Formula  System  Functional  Remark  Principal ²⁹Si hyperfine value (smallest in size) [MHz]  Principal ²⁹Si hyperfine value (middle in size) [MHz]  Principal ²⁹Si hyperfine value (largest in size) [MHz]
Si-I  Si interstitial (Siᵢ), charge +1, spin 1/2, about C3v symmetry, nucleus: Si with 6 Si at 2.41 to 2.53 Å, part of the defect and with the most spin  HSE06 hybrid DFT  this charge is never the stable one; the isotropic part lacks core polarization  -53.9  -53.9  -143